DFT results

When amorphous Si oxynitride with 23% N is calculated with r²SCAN+rVV10 (remark: a learned potential made the glass; the cells have voids), the harmonic specific heat at 500 K is 0.966 J/(g K) and the harmonic specific heat at 600 K is 1.03 J/(g K).

When amorphous W0.67P0.05N0.28 is calculated with DFT-r2SCAN (remark: a learned potential made the glass), the harmonic specific heat at 100 K is 0.0992 J/(g K), the harmonic specific heat at 150 K is 0.126 J/(g K), the harmonic specific heat at 200 K is 0.144 J/(g K), the harmonic specific heat at 250 K is 0.156 J/(g K), the harmonic specific heat at 300 K is 0.164 J/(g K) and the harmonic specific heat at 400 K is 0.175 J/(g K).

We ran r²SCAN+rVV10 on amorphous Si51Mg49 oxide (remark: a learned potential made the glass; this method failed its lab check; its conductivities tend to be low) and found that its vibrational thermal conductivity at 600 K in the Allen–Feldman model is 1.27 W/mK.

We ran r²SCAN+rVV10 on amorphous Si0.56Al0.3B0.14O1.78 (remark: a learned potential made the glass) and found that its dens. is 2.368 g/cm3, its E is 73.806 GPa, its average cation coordination number is 3.904, its bond length averaged over all bonds is 1.637 angstrom and its ΔE_f is -2.952 eV per atom.